DFT results

When WSSe bilayer sliding from AbA BcB to AbA CaC stacking, lower layer S-W-Se and upper layer Se-W-S from the bottom (at +4% biaxial strain, sites lettered from the bottom, anions in capitals) is calculated with optB86b-vdW (remark: not checked against measurements), the lattice parameter fixed to that of the isolated monolayer at the same strain is 3.361 Å, the shift in the vacuum electrostatic potential step, Δ(V$_{above}$ − V$_{below}$) is 106.1 mV, the switchable out-of-plane polarization P_2D (half the absolute change in dipole per area) is 0.470 pC/m, the 2D stiffness coefficient C11 of a single layer is 102.6 N/m and the 2D stiffness coefficient C12 of a single layer is 20.8 N/m. We ran rev-vdW-DF2 on a sliding vdW homobilayer of GaSe (0° twist, initial stacking AbbA BccB, final stacking AbbA CaaC) (at -4% biaxial strain, sites lettered from the bottom, anions in capitals) (remark: not checked against measurements) and found that its lattice parameter fixed to that of the isolated monolayer at the same strain is 3.631 Å, its shift in the vacuum electrostatic potential step, Δ(V$_{above}$ − V$_{below}$) is 43.4 mV, its switchable out-of-plane polarization P_2D (half the absolute change in dipole per area) is 0.192 pC/m, its 2D stiffness coefficient C11 of a single layer is 95.5 N/m and its 2D stiffness coefficient C12 of a single layer is 27.5 N/m. We ran rev-vdW-DF2 on a parallel bilayer of GaSe-type InS on SnSe2 sliding from AbC AbbA to AbC BccB stacking (sites lettered from the bottom, anions in capitals, strained to a common lattice) (remark: not checked against measurements) and found that its lattice const. is 3.859 Å, its shift in the vacuum electrostatic potential step, Δ(V$_{above}$ − V$_{below}$) is -4.1 mV and its switchable out-of-plane polarization P_2D (half the absolute change in dipole per area) is 0.018 pC/m. When an antiparallel bilayer of H-WTe2 on ZrS2 sliding from AbC AcA to AbC BaB stacking (sites lettered from the bottom, anions in capitals, strained to a common lattice) is calculated with r2SCAN+rVV10 (remark: not checked against measurements), the lattice const. is 3.604 Å, the equi-biaxial in-plane strain ε$_∥$ in ZrS$_2$ is -1.99 % and the biaxial strain of the H-WTe2 layer is 1.78 %.